Calculated properties

- TaCo2Ni in I-4m2, #119: PBEsol longitudinal speed of sound in a polycrystal 5.691 km/s, transverse speed of sound in a polycrystal 3.051 km/s, elastic Debye temperature 445.3 K